Calculated properties

Q: What does r²SCAN give for monoclinic intermetallic MgSn4 in P21/c, monoclinic?
A: The mean Bader basin volume V_Bader of Mg is 8.8 Å^3 and the mean Bader basin volume V_Bader of Sn is 33.5 Å^3.

Task: estimate the r²SCAN result for rhombohedral potassium plutonium palladium hydride (K2PuPd3H12) in R-3m, rhombohedral.
Answer: mean Bader basin volume V_Bader of K 20.8 Å^3, mean Bader basin volume V_Bader of Pu 19.6 Å^3, mean Bader basin volume V_Bader of Pd 19.2 Å^3 and mean Bader basin volume V_Bader of H 7.4 Å^3

Task: estimate the r2SCAN+rVV10 result for SrYbCd2Bi4 in I4mm.
Answer: mean Bader basin volume V_Bader of Sr 20.6 Å^3, mean Bader basin volume V_Bader of Yb 18.6 Å^3, mean Bader basin volume V_Bader of Cd 23.6 Å^3 and mean Bader basin volume V_Bader of Bi 37.1 Å^3

Task: estimate the r²SCAN result for rhombohedral CdCN2 in R-3m, rhombohedral.
Answer: mean Bader basin volume V_Bader of Cd 14.8 Å^3, mean Bader basin volume V_Bader of C 7.0 Å^3 and mean Bader basin volume V_Bader of N 15.5 Å^3